PET-MAD (a learned potential, unrelaxed) predicts that B for Si in plane 2 (site 1, with 4 Si as neighbours) at a contact of amorphous Ti0.50Si0.50 on Si, sample 1 has a segregation energy relative to the bulk of -0.0626 eV.

r2SCAN (VASP) gives O₂ on a one-atom-thick Re overlayer on Ir(111) (strained by -3.4%, O adatoms at 3/4 ML) an O₂ dissociation energy barrier ΔE‡ of 0.44 eV, a dissociative ΔE_ads of O₂ of -5.28 eV and a surface work function (WF) before interaction with the incident O₂ of 6.30 eV.

PET-MAD (a learned potential) gives Pb hopping along C(for Si³⁺)-O-Si⁴⁺ at a Si(001)/SiO2 interface, model A (across 4: Si-O-Si 131°) a defect formation energy E_form, taking the atom in crystalline silicon as the reference of 1.52 eV and a final-state energy relative to the initial state of the hop of 2.59 eV.

PET-MAD (a learned potential) gives a Σ27(552) grain boundary in Mo with B in hole 1 a per-defect segregation energy of -2.48 eV, a boundary energy γ of 0.889 J m⁻² and an excess free volume of 0.327 Å.

r2SCAN (VASP, relaxed) predicts that Al for Si in plane 2 (site 1, with 4 Si as neighbours) at a contact of amorphous Ti0.50Si0.50 on Si, wide sample 6 has a segregation energy relative to the bulk of -0.929 eV, an electron Schottky barrier shift ΔφBn of 0.111 eV and a V_doped − V_undoped of -0.636 Å³.

a tunnelling model on r2SCAN (VASP, relaxed, spin orbit: False) predicts that Sb for Ge in plane 4 (site 3, with 3 Ge and 1 Si as neighbours) at a contact of amorphous Ti0.50(Si,Ge)0.50 on Si0.5Ge0.5, sample 9 has a log10(contact resistivity in ohm-cm²) of -9.50.

HSE06 with spin–orbit coupling gives Ga replacing Si in atomic layer 2 of the interface between amorphous Ti₀.₅₀(Si,Ge)0.50 and Si₀.₅Ge₀.₅ (site 3, coordinated to 2 Ge and 2 Si, wide sample 6) a segregation energy relative to the bulk of -0.443 eV and an electron Schottky barrier shift ΔφBn of 0.207 eV.

the mean of r2SCAN and BEEF-vdW gives oxygen on a monolayer of Ni on Ni on Co(0001) at +1.5% strain an E_ads(O) at 1/4 ML of -2.52 eV, a Φ(1/4 ML) − Φ(clean) of 0.74 eV and a ΔE_swap of the top two layers with O adsorbed of 0.00 eV/atom.

OrbMol (a learned potential, on PBE0 structures) gives the insertion of C(OH)(CH₃) into the H₃C–SiH₂CH₃ bond a barrier to insertion of 32.12 kJ/mol, a ΔEr of -223.92 kJ/mol and a ΔEST of the inserting species of 135.38 kJ/mol.

r²SCAN gives As for Si in plane 3 (site 1, with 4 Si as neighbours) at a contact of amorphous Ti0.33Si0.67 on Si, sample 1 a V_doped − V_undoped of 1.54 Å³, an energy retained once the dopant has been removed of 0.00029 eV and a magnitude of the residual volume change after removing the dopant of 0.045 Å³.

r²SCAN predicts that a (11-23) grain-boundary interface in ruthenium has a boundary energy γ of 1.87 J m⁻², an excess free volume of 0.291 Å and a specific GB resistivity γ of 0.6541 fΩ m².

r2SCAN (our DFT code, relaxing) gives a (20-21) GB in ruthenium decorated with O in void 1, C in void 3 and F in place of the loosely packed Ru atom a per-defect segregation energy of -1.72 eV, an excess free volume of 1.18 Å and a specific GB resistivity γ of 1.120 fΩ m².

PET-MAD (a learned potential) predicts that N hopping along Ge(for Si⁰)-Si¹⁺-S(for O) at a Si(111)/SiO2 interface, model A (entry 19: Si-Si 2.30 Å, Si-O-Si 135°) at -4.0% strain has a defect formation energy E_form, taking the atom in crystalline silicon as the reference of 0.04 eV and an activation barrier Ea for the diffusion jump of 1.11 eV.

PET-MAD (a learned potential) predicts that the Si(III)–CH₂–Ge migration path of Ge at the Si(110)–SiO₂ boundary (structure C, bridging O replaced by CH₂ and Si(IV) by Ge, across site 3, Si–O–Si = 130°, -6.0% strain) has a defect formation energy E_form, taking the atom in crystalline silicon as the reference of 3.96 eV and a final-state energy relative to the initial state of the hop of -0.727 eV.

kinetic Monte Carlo on r2SCAN (VASP) gives oxygen on a monolayer of Pt on Ir(111), after 3 L of O2 at 400 K an oxygen surface coverage of 0.00 ML.

PET-MAD (a learned potential, unrelaxed) predicts that S for Si in plane 1 (site 2, with 2 Ti and 4 Si as neighbours) at a contact of amorphous Ti0.33Si0.67 on Si, sample 1 has a segregation energy relative to the bulk of -1.12 eV.

r2SCAN (VASP, relaxed) predicts that sample 10 of the contact of amorphous Ti₀.₅₀Si₀.₅₀ on silicon with Si replaced by In at plane 3, site 1 (4 Si neighbours) has a segregation energy relative to the bulk of -0.289 eV, an electron Schottky barrier shift ΔφBn of 0.348 eV and a V_doped − V_undoped of 6.32 Å³.

HSE06 (CP2K, on a learned potential's structure) gives the Si⁰–Si³⁺–O pathway for silicon migration in model A of the Si(110)–SiO₂ interface (case 8: r_Si–Si = 2.34 Å, θ_Si–O–Si = 134°) a defect formation energy E_form, taking the atom in crystalline silicon as the reference of 4.07 eV and a final-state energy relative to the initial state of the hop of -0.742 eV.

PET-MAD (a learned potential) gives oxygen on Al_ML/Nb(110) an E_ads(O) at 1/4 ML of -5.59 eV, an O adsorption energy (θ = 1/4 → 1/2 ML) of -5.57 eV, an O adsorption energy (θ = 1/2 → 1 ML) of -6.02 eV and a frequency of the oxygen vibration normal to the surface at 1/4 ML coverage of 335 cm⁻¹.

MP2 (PySCF) gives the departure of SiO from H₃Si-OSiF an activation barrier of 1.764 eV and an energy change of the reaction of 1.601 eV.

r2SCAN (VASP, relaxed) predicts that Ga for Si in the film (site 1, with 2 Zr and 3 Si as neighbours) at a contact of amorphous Zr0.50Si0.50 on Si, sample 1 has a segregation energy relative to the bulk of -1.17 eV, an electron Schottky barrier shift ΔφBn of -0.0444 eV and a V_doped − V_undoped of -1.88 Å³.

PET-MAD (a learned potential) predicts that O/Ir(111) (ε = -3%) has an E_ads(O) at 1/4 ML of -2.65 eV, an O adsorption energy (θ = 1/4 → 1/2 ML) of -2.21 eV, an O adsorption energy (θ = 1/2 → 1 ML) of -0.703 eV and a frequency of the oxygen vibration normal to the surface at 1/4 ML coverage of 536 cm⁻¹.

PET-MAD (a learned potential, unrelaxed) predicts that a-Ti₀.₃₃Si₀.₆₇/Si contact sample #3 with Si-site Sb in the film (site #2, neighbors 3 × Ti, 2 × Si) has a segregation energy relative to the bulk of -0.937 eV.

r2SCAN (our DFT code, relaxing) gives a Σ3(110) twist grain boundary in Cu with S substituted at the loose site a per-defect segregation energy of -0.613 eV and an excess free volume of 0.864 Å.

PET-MAD (a learned potential) gives oxygen on a monolayer of Cu on Os(0001) an E_ads(O) at 1/4 ML of -3.00 eV, an O adsorption energy (θ = 1/4 → 1/2 ML) of -2.08 eV, an O adsorption energy (θ = 1/2 → 1 ML) of -0.721 eV and a frequency of the oxygen vibration normal to the surface at 1/4 ML coverage of 404 cm⁻¹.

the mean of r2SCAN and BEEF-vdW gives oxygen on Zr(0001) at +4% strain an E_ads(O) at 1/4 ML of -6.17 eV, a Φ(1/4 ML) − Φ(clean) of -0.16 eV and a ΔE_swap of the top two layers with O adsorbed of 0.00 eV/atom.

BEEF-vdW (VASP, free layers: 2, k points: 12, layers: 4) gives O/Mo(110) (ε = +2.1%) an E_ads(O) at 1/4 ML of -4.13 eV, an O adsorption energy (θ = 1/4 → 1/2 ML) of -3.83 eV, an O adsorption energy (θ = 1/2 → 1 ML) of -3.34 eV and a frequency of the oxygen vibration normal to the surface at 1/4 ML coverage of 453 cm⁻¹.

OrbMol (a learned potential, on PBE0 structures) predicts that the insertion of In(SiH₃) into the H₃Si–SiH₃ bond has a barrier to insertion of 102.81 kJ/mol, a ΔEr of -51.45 kJ/mol and a ΔEST of the inserting species of 124.65 kJ/mol.

HSE06 gives Pt diffusion along Si⁴⁺–O–Si⁴⁺ in a-SiO₂ (model A, crossing 6, ∠Si–O–Si = 126°) a final-state energy relative to the initial state of the hop of 0.511 eV and an activation barrier Ea for the diffusion jump of 0.989 eV.

the mean of r2SCAN and BEEF-vdW predicts that O/Sc(0001) (ε = +2.2%) has an E_ads(O) at 1/4 ML of -6.58 eV, a Φ(1/4 ML) − Φ(clean) of 0.04 eV and a ΔE_swap of the top two layers with O adsorbed of 0.00 eV/atom.

r2SCAN (VASP, mesh ang: 45) gives the Σ27(115) boundary of Co co-doped with H (interstitial sites 1 and 3) and Si (small-volume substitutional site) a per-defect segregation energy of -0.216 eV and a boundary energy γ of 0.542 J m⁻².

a tunnelling model on r2SCAN (VASP, relaxed) predicts that phosphorus replacing silicon at site 2 (surrounded by 2 Ge and 2 Si) in atomic layer 3 of sample 12 of an amorphous Ti₀.₅₀(Si,Ge)0.50 contact on Si₀.₅Ge₀.₅ has a log10(contact resistivity in ohm-cm²) of -9.44.